r2SCAN ΔSCF on r2SCAN+rVV10 geometries predicts that a C atom (in a molecule with no bond to the surface; bonded to 2 H, O and C; one of 4 alike) of intact adsorbed Si(OEt)4 on a-SiO₂ (4.1 Si-CH₃/nm²) (θ = 0.69 nm⁻²) (remark: not checked against measurements; one small patch, and a learned potential made the glass) has a core-level C 1s binding-energy shift (relative to C bonded to 2 H, O and C in gaseous Si(OEt)4) of -1.02 eV, an initial-state part of the C 1s shift (relative to C bonded to 2 H, O and C in gaseous Si(OEt)4) of -0.17 eV and a final-state (screening) part of the C 1s shift (relative to C bonded to 2 H, O and C in gaseous Si(OEt)4) of -0.85 eV.
r2SCAN predicts that In2O3 (Ia-3) with Ti on 6.25% of the In sites (1.9×10²¹ cm⁻³) (periodic array of neutral dopants, site beside 6 O, at the undoped r2SCAN lattice, site symmetry 2) (remark: not checked against measurements; another form is close in energy, and other methods may prefer it) has a change in Fermi level penetration into the conduction band caused by the spin–orbit interaction (undoped host, rigid-band model, matched electron concentration) of -0.002 eV.
r2SCAN+rVV10 predicts that fluorinated wz-ZnO(10-10) (11.9 F/nm²) with adsorbed NH₂ (0.75 intact molecules per nm²) (remark: not checked against measurements; the gap nearly closes, so it's sensitive to the cell and method; the surface is metastable, as it has a lower form; a bond of the surface opens) has an adsorption energy, negative when adsorption is favourable of -1.14 eV.
B2GP-PLYP-D3(BJ)//ωB97X-D3(BJ) gives the gas-phase ion-pair formation e⁻ + CH2=CMeCOOMe → CH3OCO⁻ + CH3CCH2⁺ + e⁻ (parent molecule: methyl methacrylate) (remark: not checked against measurements) a thermodynamic energy threshold E_thr at 0 K of 10.54 eV.